Relaxed structures from a DFT study of these cases:
- an O vacancy with added Cl near the interface of Al2O3 on Al0.25Ga0.75N(0001)
- an O vacancy near the interface of Al2O3 on Al0.25Ga0.75N(0001)

They can include metastable forms and reference structures, such as a clean host or a free molecule. Learned potentials proposed many of the starting structures, and made any amorphous part.

A periodic cell (Al71ClGa56H4N75O78, charge +2, net moment 1 μB), relaxed in r2SCAN:
285
Lattice="11.4785 0 0 -0.4415 11.47 0 -0.3357 -0.4538 23.5157" pbc="T T T"
N 3.497 0.885 0.026
N 2.53 3.993 0.129
N 10.935 4.782 0.105
N 7.834 5.485 0.074
N 0.793 10.086 0.059
N 0.361 1.671 0.198
N 8.719 2.387 0.176
N 4.702 6.285 0.212
N 6.914 8.575 0.189
N 6.532 0.137 0.337
N 1.728 7.073 0.271
N 10.031 7.839 0.319
N 3.942 9.324 0.255
N 9.109 10.914 0.339
N 5.605 3.155 0.465
Ga 2.178 2.169 0.742
Al 5.155 1.351 0.822
Ga 10.485 2.99 0.754
Ga 7.438 3.736 0.779
Ga 4.264 4.512 0.833
Ga 1.2 5.25 0.802
Ga 9.57 6.001 0.812
Ga 6.536 6.755 0.799
Ga 0.345 8.345 0.848
Ga 2.55 10.609 0.764
Ga 10.951 11.33 0.815
Al 8.278 0.702 0.904
Al 3.472 7.574 0.852
Ga 8.66 9.082 0.907
Al 5.663 9.808 0.875
N 5.161 1.352 2.729
N 2.15 2.153 2.708
N 10.513 2.952 2.704
N 7.41 3.716 2.746
N 6.515 6.781 2.75
N 3.39 7.546 2.737
N 2.542 10.655 2.722
N 8.232 0.665 2.777
N 4.302 4.484 2.771
N 1.23 5.289 2.75
N 9.604 6.001 2.764
N 0.386 8.293 2.786
N 8.715 9.075 2.821
N 5.655 9.87 2.759
N 10.942 11.356 2.754
Ga 5.633 3.171 3.339
Al 6.506 0.151 3.373
Al 3.422 0.908 3.366
Ga 0.359 1.68 3.361
Ga 8.747 2.446 3.378
Ga 2.523 3.959 3.359
Ga 10.942 4.73 3.378
Ga 7.832 5.503 3.388
Ga 4.746 6.285 3.379
Al 1.671 7.03 3.372
Ga 10.065 7.796 3.381
Ga 6.947 8.562 3.421
Ga 3.859 9.352 3.354
Ga 0.799 10.098 3.4
Ga 9.16 10.873 3.402
N 6.519 0.155 5.264
N 3.395 0.876 5.272
N 0.307 1.701 5.315
N 8.785 2.448 5.326
N 5.638 3.188 5.287
N 2.532 3.956 5.301
N 10.926 4.683 5.333
N 7.807 5.529 5.337
N 4.79 6.3 5.332
N 1.654 7.017 5.267
N 10.031 7.824 5.329
N 3.832 9.373 5.303
N 0.82 10.108 5.345
N 6.983 8.542 5.374
N 9.168 10.819 5.352
Ga 8.283 0.654 5.94
Ga 5.169 1.404 5.913
Ga 7.412 3.701 5.907
Ga 4.31 4.479 5.881
Ga 1.216 5.239 5.948
Ga 9.618 6.01 5.905
Al 6.526 6.791 5.93
Ga 3.411 7.571 5.908
Ga 0.342 8.31 5.934
Al 8.734 9.068 5.931
Ga 5.622 9.848 5.923
Al 2.542 10.612 5.935
Ga 11.384 -0.101 5.962
Ga 2.088 2.17 5.951
Al 10.504 2.938 5.95
N 4.26 4.459 7.819
N 9.644 5.995 7.84
N 6.531 6.787 7.837
N 8.754 9.08 7.832
N 2.562 10.587 7.835
N -0.063 -0.07 7.921
N 8.279 0.677 7.898
N 5.157 1.421 7.865
N 2.051 2.204 7.924
N 10.497 2.884 7.86
N 7.436 3.655 7.856
N 1.253 5.208 7.921
N 3.414 7.613 7.857
N 0.343 8.299 7.883
N 5.575 9.858 7.875
Ga 5.624 3.212 8.432
Ga 7.884 5.464 8.394
Ga 4.707 6.267 8.358
Ga 6.966 8.634 8.42
Ga 6.496 0.172 8.518
Ga 3.389 0.903 8.511
Al 0.327 1.668 8.54
Al 8.752 2.417 8.462
Al 2.561 3.944 8.47
Ga 10.918 4.695 8.497
Ga 1.667 7.035 8.503
Ga 10.06 7.773 8.499
Al 3.846 9.358 8.477
Ga 0.8 10.076 8.533
Ga 9.195 10.868 8.504
N 8.779 2.438 10.349
N 7.869 5.481 10.337
N 4.725 6.251 10.283
N 5.599 3.255 10.374
N 2.638 3.957 10.379
N 10.062 7.74 10.449
N 6.933 8.676 10.402
N 3.846 9.388 10.379
N 6.452 0.172 10.491
N 3.362 0.874 10.483
N 0.299 1.664 10.49
N 10.885 4.673 10.469
N 1.687 7.012 10.48
N 0.837 10.03 10.499
N 9.206 10.863 10.453
Ga 6.519 6.806 10.575
Ga 7.408 3.686 10.888
Ga 1.235 5.183 10.888
Ga 5.116 1.496 11.025
Al 10.462 2.913 11.042
Al 4.356 4.536 10.962
Ga 3.481 7.577 10.981
Ga 8.766 9.086 10.998
Al 5.567 9.883 11.026
Ga 8.277 0.663 11.073
Ga 2.075 2.211 11.06
Ga 0.34 8.245 11.137
Al 2.538 10.583 11.101
Ga -0.064 -0.187 11.17
Ga 9.569 5.985 11.154
H 8.306 0.694 12.609
O 7.34 3.392 12.738
O 4.653 4.729 12.728
O 1.168 5.005 12.725
Cl 6.573 6.737 12.789
O 3.806 7.451 12.812
O 9.117 8.992 12.827
O 5.272 9.851 12.777
O 4.736 2.001 12.86
O 10.415 2.978 12.87
O 2.563 10.776 12.89
O 1.859 2.426 12.99
O 9.181 6.132 13.021
O -0.237 10.775 12.991
O 0.252 7.909 13.056
Al 5.687 3.384 13.595
Al 8.77 2.841 13.721
Al 0.516 3.578 13.681
Al 8.403 7.673 13.683
Al 3.917 5.974 13.831
Al 0.819 6.388 13.78
Al 5.096 8.347 13.829
Al 10.656 9.267 13.944
Al 4.104 10.812 13.855
Al 3.311 2.2 13.976
Al 1.153 11.189 14.171
O 8.699 1.286 14.625
O -0.328 5.328 14.632
O 2.357 6.177 14.696
O 6.97 8.54 14.698
O 5.585 0.392 14.825
O 4.12 3.601 14.812
Al 9.381 5.661 14.829
O 3.148 0.67 14.94
O 4.131 9.384 14.935
O 9.024 3.931 15.042
O 5.008 6.809 14.969
O 9.658 7.589 15.026
O 0.447 0.802 15.082
O 6.667 2.917 15.066
O 0.745 9.68 15.122
O 9.473 10.189 15.115
Al 10.167 0.444 15.266
Al 7.064 1.106 15.437
O 0.884 3.346 15.419
O 7.534 5.866 15.48
Al 7.984 9.556 15.837
Al 6.506 7.236 16.01
Al 7.502 4.144 16.139
Al 4.554 0.761 16.341
Al -0.085 4.735 16.36
O 7.269 11.021 16.421
Al 2.325 6.373 16.459
Al 0.532 1.93 16.552
Al 4.334 3.893 16.55
Al 3.988 9.065 16.634
O 10.298 1.271 16.799
O 9.739 5.682 16.81
O 2.478 8.122 16.774
Al 0.965 9.156 16.786
Al 9.651 7.474 16.938
O 6.163 1.369 17.043
O 3.794 2.274 17.033
O 0.721 6.141 16.955
O 7.976 8.162 16.951
O 5.923 4.503 17.125
O 5.312 7.99 17.223
O 3.252 5.118 17.294
O 10.788 8.808 17.317
O 3.942 10.712 17.333
O -0.215 3.4 17.561
O 8.462 3.707 17.654
Al 7.16 0.302 17.94
O 1.522 1.317 17.986
Al 9.594 2.391 17.96
O 1.556 9.843 18.377
Al 3.113 2.192 18.643
Al 9.065 5.248 18.553
O 8.461 1.139 18.682
Al 5.894 4.639 18.91
O 9.711 7.107 18.855
Al 5.064 7.618 18.947
Al 10.263 9.232 18.998
Al 1.502 -0.078 19.147
O 5.892 10.741 19.111
O 2.091 3.582 19.194
Al 2.923 5.222 19.231
O 3.734 8.763 19.243
O 8.661 10.041 19.202
Al 4.077 10.61 19.24
O -0.647 10.942 19.23
O 4.795 3.25 19.328
O 4.651 5.947 19.273
Al 0.258 3.374 19.353
O 1.692 6.566 19.376
O 3.395 0.592 19.497
O 10.552 2.065 19.491
O 10.62 4.836 19.504
Al 1.938 8.375 19.522
Al 9.82 0.408 19.587
O 7.495 5.131 19.558
Al -0.185 6.575 19.689
Al 7.093 9.627 19.742
O 6.494 8.028 19.808
O 0.111 8.431 19.947
O 1.597 -0.315 21.043
Al 5.186 2.894 21.022
O 3.051 5.028 21.148
O 0.555 3.533 21.223
O 3.982 10.54 21.191
O 9.231 0.533 21.303
O 2.044 8.607 21.338
O 6.599 1.99 21.36
O 5.748 4.617 21.445
O 3.526 2.262 21.489
O 8.889 3.745 21.464
Al 7.554 5.029 21.52
O 10.8 6.282 21.451
O 7.216 9.675 21.512
Al 3.213 0.403 21.569
O 7.994 6.821 21.604
O 4.808 7.545 21.59
O 10.001 9.197 21.608
Al 0.468 9.527 21.634
Al 10.568 4.454 21.705
Al 8.275 2.032 21.806
Al 2.251 3.565 21.768
Al 6.613 7.986 21.759
Al 4.454 5.801 21.865
Al 3.664 8.924 21.907
Al 9.609 7.452 22.008
Al 8.729 10.393 22.04
H 0.025 1.194 22.692
H 6.208 -0.321 22.827
H 1.355 6.644 22.766

A periodic cell (Al71ClGa56H4N75O78, charge +3), relaxed in r2SCAN:
285
Lattice="11.4785 0 0 -0.4415 11.47 0 -0.3357 -0.4538 23.5157" pbc="T T T"
N 3.494 0.888 0.028
N 2.531 3.995 0.132
N 10.933 4.786 0.106
N 7.832 5.489 0.101
N 0.792 10.089 0.061
N 0.355 1.676 0.198
N 8.711 2.393 0.182
N 4.702 6.285 0.223
N 6.913 8.579 0.196
N 6.529 0.144 0.339
N 1.726 7.075 0.272
N 10.029 7.841 0.325
N 3.94 9.326 0.256
N 9.106 10.916 0.341
N 5.602 3.162 0.428
Ga 2.176 2.17 0.735
Ga 10.481 2.996 0.749
Al 5.158 1.38 0.804
Ga 7.402 3.727 0.755
Ga 4.283 4.492 0.813
Ga 1.202 5.253 0.795
Ga 9.572 6.003 0.811
Ga 6.532 6.761 0.798
Al 3.47 7.577 0.849
Ga 0.345 8.349 0.845
Ga 2.551 10.614 0.759
Ga 10.95 11.331 0.81
Al 8.274 0.703 0.9
Ga 8.659 9.086 0.905
Al 5.657 9.816 0.872
N 5.159 1.359 2.733
N 2.145 2.155 2.706
N 10.51 2.955 2.706
N 1.227 5.292 2.749
N 3.388 7.549 2.737
N 2.54 10.656 2.721
N 8.231 0.668 2.777
N 7.399 3.718 2.76
N 4.301 4.482 2.778
N 9.604 6.006 2.77
N 6.514 6.788 2.758
N 0.385 8.296 2.786
N 8.715 9.079 2.823
N 5.653 9.874 2.759
N 10.941 11.359 2.752
Ga 5.623 3.166 3.335
Ga 2.514 3.959 3.348
Ga 3.857 9.357 3.35
Al 6.504 0.153 3.367
Al 3.418 0.909 3.359
Ga 0.358 1.68 3.356
Ga 8.748 2.445 3.369
Ga 10.942 4.733 3.374
Ga 7.833 5.51 3.378
Ga 4.741 6.29 3.369
Al 1.669 7.034 3.368
Ga 10.067 7.803 3.377
Ga 6.946 8.572 3.417
Ga 0.799 10.101 3.396
Ga 9.162 10.876 3.397
N 6.517 0.158 5.262
N 3.396 0.878 5.269
N 0.307 1.703 5.312
N 8.781 2.452 5.324
N 5.638 3.191 5.29
N 2.534 3.958 5.296
N 10.927 4.685 5.332
N 7.808 5.527 5.334
N 4.788 6.298 5.327
N 1.654 7.019 5.265
N 10.031 7.826 5.328
N 3.832 9.374 5.3
N 0.819 10.11 5.342
N 6.983 8.545 5.372
N 9.167 10.822 5.35
Ga 8.281 0.654 5.933
Ga 5.166 1.402 5.911
Ga 2.088 2.17 5.947
Al 10.506 2.94 5.948
Ga 7.41 3.703 5.908
Ga 4.308 4.482 5.881
Ga 1.216 5.244 5.945
Ga 9.621 6.014 5.902
Al 6.524 6.795 5.922
Ga 3.408 7.574 5.904
Ga 0.342 8.314 5.932
Al 8.733 9.071 5.927
Ga 5.619 9.849 5.919
Al 2.541 10.613 5.932
Ga 11.384 -0.099 5.959
N 4.261 4.459 7.817
N 9.644 5.994 7.837
N 6.532 6.784 7.827
N 8.755 9.079 7.83
N 2.563 10.586 7.831
N -0.062 -0.072 7.919
N 8.28 0.675 7.894
N 5.158 1.42 7.863
N 2.052 2.204 7.919
N 10.496 2.882 7.858
N 7.438 3.655 7.856
N 1.254 5.207 7.915
N 3.416 7.611 7.851
N 0.345 8.298 7.88
N 5.578 9.858 7.872
Ga 5.623 3.211 8.434
Ga 7.884 5.465 8.396
Ga 4.708 6.266 8.359
Ga 6.967 8.631 8.42
Ga 6.496 0.171 8.514
Ga 3.387 0.902 8.512
Al 0.329 1.667 8.54
Al 8.754 2.416 8.46
Al 2.561 3.942 8.471
Ga 10.919 4.694 8.498
Ga 1.669 7.033 8.502
Ga 10.063 7.773 8.499
Al 3.846 9.357 8.476
Ga 0.803 10.075 8.534
Ga 9.198 10.867 8.499
N 7.871 5.479 10.335
N 4.728 6.249 10.281
N 8.778 2.43 10.351
N 5.6 3.253 10.371
N 2.639 3.954 10.377
N 10.064 7.737 10.446
N 6.934 8.673 10.398
N 3.848 9.386 10.375
N 6.454 0.171 10.489
N 3.362 0.873 10.48
N 0.3 1.661 10.488
N 10.886 4.67 10.466
N 1.69 7.01 10.475
N 0.839 10.026 10.497
N 9.209 10.859 10.45
Ga 6.52 6.803 10.585
Ga 7.407 3.685 10.891
Ga 1.237 5.181 10.891
Ga 5.113 1.496 11.029
Al 10.465 2.911 11.046
Al 4.356 4.535 10.966
Ga 3.482 7.576 10.984
Ga 8.767 9.081 11
Al 5.567 9.879 11.029
Ga 8.276 0.656 11.06
Ga 2.076 2.21 11.067
Ga 0.344 8.242 11.142
Al 2.54 10.581 11.104
Ga -0.058 -0.19 11.176
Ga 9.571 5.982 11.162
H 8.314 0.643 12.606
O 7.34 3.383 12.733
O 4.654 4.728 12.729
O 1.17 5.006 12.724
Cl 6.575 6.732 12.791
O 3.81 7.451 12.81
O 9.118 8.986 12.823
O 5.272 9.852 12.776
O 4.734 2.001 12.856
O 10.413 2.981 12.87
O 2.563 10.774 12.888
O 1.859 2.428 12.989
O 9.181 6.127 13.022
O -0.236 10.771 12.99
O 0.254 7.904 13.052
Al 5.686 3.381 13.602
Al 8.769 2.851 13.728
Al 0.514 3.583 13.687
Al 8.404 7.671 13.688
Al 3.92 5.976 13.833
Al 0.822 6.386 13.784
Al 5.098 8.35 13.834
Al 4.102 10.814 13.86
Al 3.309 2.197 13.979
Al 10.659 9.26 13.951
Al 1.154 11.184 14.176
O 8.698 1.274 14.592
O -0.324 5.322 14.63
O 2.362 6.175 14.696
O 6.973 8.54 14.697
O 5.585 0.396 14.824
O 4.127 3.592 14.815
Al 9.385 5.66 14.837
O 3.149 0.666 14.939
O 4.133 9.386 14.936
O 5.012 6.81 14.969
O 9.665 7.589 15.024
O 0.449 0.798 15.084
O 6.681 2.915 15.062
O 9.029 3.929 15.052
O 0.744 9.672 15.12
O 9.473 10.188 15.111
Al 10.168 0.444 15.258
Al 7.067 1.102 15.435
O 0.889 3.344 15.421
O 7.536 5.865 15.482
Al 7.985 9.558 15.838
Al 6.509 7.237 16.013
Al 7.502 4.144 16.145
Al 4.556 0.763 16.346
Al -0.08 4.734 16.363
O 7.275 11.027 16.419
Al 2.328 6.374 16.461
Al 0.531 1.93 16.554
Al 4.331 3.891 16.554
Al 3.991 9.066 16.637
O 10.288 1.285 16.784
O 9.743 5.683 16.809
O 2.482 8.122 16.776
Al 0.967 9.153 16.787
Al 9.654 7.474 16.941
O 7.979 8.163 16.95
O 6.167 1.372 17.041
O 3.796 2.273 17.043
O 0.721 6.146 16.95
O 5.921 4.495 17.129
O 5.314 7.988 17.226
O 3.251 5.118 17.298
O 10.788 8.808 17.317
O 3.945 10.712 17.335
O -0.213 3.403 17.565
O 8.462 3.711 17.66
Al 7.161 0.304 17.94
O 1.52 1.321 17.99
Al 9.592 2.393 17.961
O 1.557 9.84 18.378
Al 9.068 5.248 18.553
O 8.462 1.138 18.684
Al 3.118 2.192 18.655
Al 5.891 4.627 18.915
O 9.71 7.102 18.857
Al 5.065 7.613 18.948
Al 10.265 9.238 18.995
Al 1.503 -0.078 19.145
O 5.894 10.739 19.111
O 2.093 3.583 19.206
Al 2.922 5.224 19.236
O 8.662 10.04 19.214
Al 4.078 10.609 19.241
O -0.647 10.946 19.224
O 4.652 5.942 19.281
O 3.736 8.76 19.251
O 4.8 3.242 19.355
Al 0.26 3.371 19.355
O 1.689 6.566 19.378
O 3.392 0.586 19.5
O 10.549 2.066 19.493
O 10.618 4.834 19.516
Al 1.937 8.375 19.523
Al 9.821 0.408 19.589
O 7.493 5.129 19.56
Al -0.186 6.577 19.691
Al 7.092 9.625 19.744
O 6.493 8.024 19.815
O 0.107 8.433 19.95
O 1.591 -0.317 21.044
Al 5.182 2.893 21.062
O 0.55 3.529 21.23
O 3.049 5.031 21.158
O 3.982 10.541 21.195
O 9.236 0.536 21.31
O 2.041 8.604 21.341
O 6.608 1.983 21.351
O 3.51 2.257 21.487
O 8.886 3.75 21.472
O 5.753 4.623 21.459
Al 7.554 5.03 21.496
O 10.8 6.286 21.456
O 7.214 9.673 21.517
Al 3.207 0.4 21.564
O 7.991 6.815 21.616
O 4.807 7.545 21.601
O 10 9.196 21.617
Al 0.466 9.526 21.631
Al 10.568 4.46 21.696
Al 8.283 2.033 21.803
Al 2.246 3.564 21.765
Al 6.609 7.985 21.757
Al 4.452 5.803 21.869
Al 3.661 8.925 21.905
Al 9.609 7.454 22.01
Al 8.727 10.392 22.038
H 0.02 1.199 22.692
H 6.204 -0.314 22.828
H 1.353 6.649 22.766

A periodic cell (Al71ClGa56H4N75O78, net moment 1 μB), relaxed in r2SCAN:
285
Lattice="11.4785 0 0 -0.4415 11.47 0 -0.3357 -0.4538 23.5157" pbc="T T T"
N 3.491 0.886 0.011
N 5.576 3.179 0.027
N 8.717 2.398 0.143
N 2.526 4.001 0.122
N 10.945 4.798 0.111
N 7.84 5.496 0.058
N 0.8 10.091 0.055
N 0.354 1.682 0.186
N 4.71 6.293 0.198
N 6.916 8.593 0.181
N 6.533 0.163 0.309
N 1.734 7.082 0.268
N 10.038 7.846 0.321
N 3.945 9.328 0.256
N 9.112 10.921 0.33
Al 5.173 1.458 0.722
Ga 2.177 2.178 0.721
Ga 10.472 3.004 0.741
Ga 7.347 3.721 0.686
Ga 4.32 4.465 0.765
Ga 1.216 5.256 0.802
Ga 9.566 6.001 0.808
Ga 6.537 6.763 0.781
Al 3.483 7.572 0.844
Ga 0.353 8.353 0.847
Ga 2.561 10.625 0.76
Ga 10.956 11.341 0.805
Al 8.279 0.719 0.876
Ga 8.662 9.092 0.9
Al 5.663 9.836 0.861
N 5.166 1.388 2.663
N 2.148 2.163 2.692
N 10.511 2.964 2.692
N 7.392 3.724 2.681
N 4.311 4.487 2.721
N 1.234 5.302 2.749
N 6.517 6.796 2.734
N 3.392 7.555 2.729
N 5.656 9.889 2.745
N 2.546 10.666 2.716
N 10.943 11.367 2.745
N 8.232 0.679 2.752
N 9.604 6.011 2.76
N 0.389 8.304 2.785
N 8.716 9.088 2.814
Al 6.497 0.18 3.336
Al 3.439 0.928 3.331
Ga 0.36 1.694 3.347
Ga 8.732 2.47 3.343
Ga 5.632 3.187 3.31
Ga 2.541 3.971 3.332
Ga 3.863 9.362 3.342
Ga 10.945 4.739 3.367
Ga 7.824 5.498 3.357
Ga 4.747 6.279 3.351
Al 1.676 7.041 3.366
Ga 10.065 7.805 3.374
Ga 6.946 8.575 3.406
Ga 0.803 10.112 3.393
Ga 9.157 10.889 3.387
N 6.517 0.17 5.237
N 3.402 0.887 5.249
N 0.308 1.713 5.306
N 8.783 2.463 5.302
N 5.64 3.2 5.268
N 2.538 3.966 5.284
N 10.927 4.692 5.326
N 7.806 5.536 5.317
N 4.792 6.308 5.315
N 1.658 7.029 5.263
N 10.032 7.836 5.324
N 3.835 9.383 5.294
N 0.823 10.121 5.34
N 9.167 10.83 5.342
N 6.984 8.553 5.364
Ga 8.28 0.67 5.921
Ga 5.171 1.418 5.899
Ga 2.094 2.182 5.933
Al 10.501 2.947 5.935
Ga 7.411 3.712 5.894
Ga 4.313 4.489 5.869
Ga 1.221 5.246 5.936
Ga 9.616 6.018 5.893
Al 6.526 6.799 5.913
Ga 3.418 7.579 5.899
Ga 0.344 8.321 5.928
Al 8.734 9.079 5.921
Ga 5.625 9.864 5.908
Al 2.547 10.626 5.921
Ga 11.384 -0.089 5.954
N 10.494 2.891 7.849
N 7.436 3.665 7.85
N 4.261 4.468 7.814
N 9.644 6.003 7.834
N 6.531 6.795 7.827
N 8.754 9.091 7.825
N 2.566 10.598 7.826
N -0.061 -0.059 7.918
N 8.278 0.689 7.887
N 5.158 1.433 7.857
N 2.053 2.215 7.916
N 1.256 5.216 7.915
N 3.417 7.625 7.855
N 0.344 8.309 7.881
N 5.576 9.871 7.867
Ga 5.624 3.223 8.431
Ga 7.884 5.473 8.389
Ga 4.708 6.274 8.355
Ga 6.965 8.644 8.412
Ga 6.496 0.184 8.512
Ga 3.39 0.914 8.507
Al 0.328 1.681 8.532
Al 8.751 2.427 8.455
Al 2.563 3.952 8.466
Ga 10.92 4.702 8.49
Ga 1.669 7.043 8.499
Ga 10.06 7.78 8.494
Al 3.849 9.37 8.472
Ga 0.804 10.087 8.528
Ga 9.195 10.88 8.495
N 8.778 2.446 10.346
N 7.87 5.486 10.338
N 4.727 6.256 10.289
N 5.598 3.263 10.38
N 2.642 3.964 10.381
N 6.932 8.687 10.403
N 3.851 9.401 10.38
N 9.21 10.871 10.45
N 6.455 0.182 10.491
N 3.364 0.882 10.485
N 0.299 1.677 10.488
N 10.885 4.676 10.467
N 1.69 7.018 10.483
N 10.062 7.746 10.45
N 0.844 10.039 10.502
Ga 6.523 6.815 10.569
Ga 7.407 3.693 10.896
Ga 1.234 5.188 10.887
Ga 5.115 1.504 11.033
Al 10.459 2.921 11.044
Al 4.356 4.543 10.972
Ga 3.482 7.586 10.979
Ga 8.769 9.094 10.994
Al 5.571 9.895 11.026
Ga 8.28 0.671 11.067
Ga 2.076 2.22 11.063
Ga 0.343 8.25 11.138
Al 2.542 10.595 11.109
Ga -0.058 -0.176 11.165
Ga 9.571 5.987 11.158
H 8.312 0.711 12.603
O 1.156 5.005 12.727
O 7.332 3.395 12.751
O 4.639 4.729 12.75
Cl 6.577 6.739 12.792
O 3.816 7.469 12.815
O 9.124 8.999 12.829
O 5.284 9.863 12.783
O 4.733 2.009 12.876
O 10.408 2.978 12.878
O 2.575 10.796 12.904
O 1.863 2.432 12.999
O 9.172 6.128 13.036
O -0.226 10.786 12.991
O 0.247 7.913 13.07
Al 5.684 3.385 13.624
Al 8.761 2.845 13.736
Al 0.514 3.577 13.688
Al 8.414 7.677 13.68
Al 3.916 5.995 13.834
Al 0.807 6.384 13.786
Al 5.109 8.356 13.834
Al 10.668 9.285 13.938
Al 4.118 10.821 13.867
Al 3.309 2.209 13.997
Al 1.602 -0.264 14.178
O 8.695 1.284 14.633
O -0.34 5.322 14.637
O 2.355 6.177 14.692
O 6.977 8.537 14.702
O 5.574 0.407 14.847
O 4.134 3.58 14.86
Al 9.364 5.653 14.853
O 4.148 9.391 14.943
O 3.139 0.693 14.974
O 5.01 6.819 14.973
O 9.637 7.578 15.039
O 0.452 0.816 15.077
O 6.669 2.916 15.089
O 9.01 3.927 15.062
O 0.752 9.692 15.12
O 9.481 10.195 15.116
Al 10.176 0.455 15.267
O 0.898 3.351 15.422
Al 7.063 1.104 15.455
O 7.505 5.843 15.534
Al 7.994 9.556 15.84
Al 6.506 7.24 16.026
Al 7.481 4.128 16.198
Al 4.543 0.781 16.383
Al -0.08 4.734 16.364
O 7.267 11.014 16.423
Al 2.332 6.372 16.46
Al 0.562 1.931 16.572
Al 4.342 3.884 16.607
Al 3.997 9.065 16.645
O 10.315 1.277 16.794
O 9.741 5.68 16.816
O 2.486 8.121 16.756
Al 0.972 9.151 16.779
O 0.722 6.15 16.941
Al 9.649 7.47 16.949
O 7.976 8.169 16.959
O 6.176 1.367 17.061
O 3.818 2.28 17.137
O 5.925 4.433 17.244
O 5.314 7.979 17.232
O 3.261 5.134 17.303
O 10.794 8.802 17.302
O 3.959 10.708 17.34
O -0.206 3.402 17.559
O 8.485 3.696 17.672
Al 7.171 0.298 17.954
O 1.52 1.329 18.001
Al 9.614 2.386 17.962
O 1.562 9.831 18.362
Al 9.073 5.238 18.564
O 8.493 1.117 18.665
Al 3.268 2.247 18.825
O 9.719 7.117 18.852
Al 5.07 7.593 18.957
Al 10.28 9.23 18.986
Al 1.523 -0.068 19.117
Al 5.886 4.554 19.075
O 5.908 10.72 19.11
O 2.1 3.603 19.204
O 3.742 8.753 19.232
O 8.678 10.027 19.192
O -0.632 10.937 19.193
Al 0.278 3.371 19.348
Al 2.925 5.229 19.259
O 4.647 5.931 19.306
Al 4.094 10.597 19.252
O 1.697 6.574 19.37
O 3.397 0.543 19.49
O 10.561 2.068 19.491
O 4.778 3.199 19.529
O 10.644 4.849 19.483
Al 1.945 8.38 19.52
Al 9.848 0.401 19.576
O 7.528 5.13 19.573
Al -0.177 6.577 19.684
Al 7.113 9.609 19.731
O 6.505 8.015 19.803
O 0.12 8.431 19.94
O 1.579 -0.337 21.024
O 6.706 1.997 21.203
O 0.543 3.538 21.219
O 3.039 5.042 21.175
O 3.983 10.533 21.195
O 9.285 0.526 21.293
O 2.05 8.601 21.335
O 3.395 2.213 21.429
Al 5.219 2.852 21.43
O 5.788 4.682 21.405
O 10.813 6.291 21.447
O 8.929 3.768 21.463
Al 7.587 5.049 21.519
O 7.234 9.677 21.498
Al 3.176 0.386 21.559
O 8.015 6.845 21.599
O 4.814 7.565 21.58
O 10.016 9.199 21.604
Al 0.471 9.523 21.632
Al 10.585 4.469 21.721
Al 8.323 2.039 21.767
Al 2.232 3.561 21.764
Al 6.622 7.993 21.759
Al 4.463 5.817 21.851
Al 3.666 8.926 21.915
Al 9.625 7.461 22.012
Al 8.745 10.396 22.033
H 0.014 1.202 22.68
H 6.226 -0.311 22.799
H 1.364 6.649 22.763
